[optB88-vdW] Cs2OsCl4Br2 [I4/mmm], V(Os)^0, relative to the pure elements, supercell of 36 atoms (remark: doubtful: it includes the strain energy of another functional's geometry): energy of formation = 4.08 eV
[DFT-r2SCAN] intermetallic RuRh4Al5 [P4/mmm], (110) slab, 4.2 Å thick film: mean nearest-neighbor separation = 2.527 angstrom, slab thickness between the outermost nuclei = 2.083 angstrom, shortest interatomic distance = 2.524 angstrom
[DFT (LDA)] matlockite-type BaFI, S(I), 25% S doping: net spin magnetic moment per cell = 1 μB, maximum local spin moment = 0.750 μB
[PET-OMAD-S (machine-learned potential)] intermetallic Sc2Cu2In [P4/mbm]: ΔH_f = -0.40 eV per atom
[DFT-r2SCAN] intermetallic CaHg2 [P6/mmm]: density of states N(E) averaged over approximately E_F ± 0.4 eV = 0.433 states/eV per atom
[DFT-r2SCAN] Hf7C3 [R-3m], Y substituting for Hf (site 4 of 4), 1 in 28: length of lattice vector a = 3.263 angstrom, lattice parameter c = 55.27 angstrom, average nearest-neighbor distance at the 3-coordinate dopant site = 2.434 angstrom, ΔV/V (per-atom volumes) = 1.069 %
[DFT-r2SCAN] intermetallic MgPd2 [Pnma], (010) slab, 8.2 Å thick film: work function φ = 4.17 eV
[PET-OMat-S (machine-learned potential)] Ti3TaCo8 [P-4m2]: G_VRH = 100.1 GPa, isotropic Young's modulus in the Voigt–Reuss–Hill (VRH) scheme = 254.6 GPa, C11 = 329.3 GPa, C12 = 97.09 GPa, C13 = 131.5 GPa, C33 = 295.9 GPa
[vdW-DF2] intermetallic FeRh2Pt [I-4m2], (100) slab, 5.7 Å thick film: net spin moment = 1.00 μ_B/atom
[DFT-HSE06] Ti3B4 (titanium boride) [C2/m], Ag(Ti) (7-fold site), substituted fraction x = 1/15: density of states N(E) averaged over approximately E_F ± 0.4 eV = 0.258 states/eV per atom
[r2SCAN+rVV10] NiB (nickel boride) [Cmcm], Li(Ni), substituted fraction x = 1/12: density of states N(E) averaged over approximately E_F ± 0.4 eV = 0.299 states/eV per atom
[DFT-PBEsol] intermetallic Nb7Rh6 [R-3m], (10-11) slab, 4.4 Å thick film: surface energy per unit area = 2.78 J/m²
[rVV10] InGa5Te4S2 [Cm], 2D sheet, 1L: harmonic average of the effective mass of holes over crystal directions = 0.307 m₀
[DFT (LDA)] 2H-NbSe2 [P6_3/mmc], S(Se), substituted fraction x = 1/16 (remark: doubtful: the cells may differ in a second way, such as a distortion that only some of them made, so their differences needn't come from the stated change): density of states N(E) averaged over approximately E_F ± 0.4 eV = 0.707 states/eV per atom
[DFT-PBEsol] intermetallic Sc6Ru5Sn [C2/m], Lu(Sc) (9-fold site), substituted fraction x = 1/12: substitution energy = 0.42 eV
[DFT (LDA)] intermetallic Sc5SnBi4 [I4/m]: density of states N(E) averaged over approximately E_F ± 0.2 eV = 0.330 states/eV per atom
[DFT-HSE06] Sc3Se (scandium selenide) [P1], V(Sc)^0 (14-fold site), scandium-rich, 32 atoms/cell (remark: doubtful: it includes the strain energy of another functional's geometry): energy of formation = 1.90 eV
[DFT-HSE06] Cd4ZnS4Te [Imm2], (100) slab, 8.3 Å thick film: theoretical electronic band gap = 1.76 eV
[DFT-PBEsol] ScAlN2 (scandium aluminum nitride) [R3m], C(N) (next to 4 Sc), substituted fraction x = 1/16: net spin magnetic moment per cell = 1 μB, maximum local spin moment = 0.474 μB
[HSEsol] 4Hb-TaSe2 [P6_3/mmc]: density of states N(E) averaged over approximately E_F ± 0.4 eV = 0.456 states/eV per atom
[DFT-r2SCAN] MnCN2 [R-3m], P(N), substituted fraction x = 1/16: net spin magnetic moment per cell = 0.000 μB, maximum local spin moment = 4.380 μB
[DFT-HSE06] AgAu3O6 (silver gold oxide) [P1]: theoretical electronic band gap = 2.00 eV
[TM] Sr3SiCl2 [Immm], (100) slab, 12.2 Å thick film: VBM depth below vacuum = 2.42 eV
[PET-OMAD-S (machine-learned potential)] intermetallic Mo3IrPt2 [P2/m], (100) slab, 9.7 Å thick film: surface energy per unit area = 2.41 J/m²
[DFT-PBEsol] intermetallic WGa4 [Im-3m], Hf(W), substituted fraction x = 1/5: theoretical E_LUMO − E_HOMO = 0.000 eV
[DFT-PBEsol] M-type GdTaO4 [C2/c], Ti(Ta), substituted fraction x = 1/4: length of lattice vector a = 6.961 angstrom, length of lattice vector b = 10.97 angstrom, lattice parameter c = 5.037 angstrom, average nearest-neighbor distance at the 4-coordinate dopant site = 1.874 angstrom, ΔV/V (per-atom volumes) = -1.007 %
[DFT (LDA)] H4MnO2Cl2 [C2/m] (remark: not the ground state): maximum local spin moment = 4.798 μB
[WC] Pt6Al5In3Si [R3]: density of states N(E) averaged over approximately E_F ± 0.4 eV = 0.200 states/eV per atom
[DFT (LDA)] Pb3SnS4 (lead tin sulfide) [Cmmm], Al(Pb) (site 2 of 2), substituted fraction x = 1/12: substitution energy = -0.26 eV
[DFT-PBEsol] Ni [Fm-3m]: density of states N(E) averaged over approximately E_F ± 0.4 eV = 1.484 states/eV per atom, spin polarization near E_F = -67.96 %, maximum local spin moment = 0.675 μB; vs lab value: ordered moment = 0.6 μB (fcc, for Ni, 0 K, neutron diffraction)
[LDA+SOC] CaGa3Al [I4mm] (remark: doubtful: it includes the strain energy of another functional's geometry): ΔH_f = -0.36 eV per atom
[PBEsol+SOC] Tl2MnSnBr6 [R-3]: maximum local spin moment = 4.316 μB, largest absolute orbital contribution to an atom's magnetic moment = 0.015 μB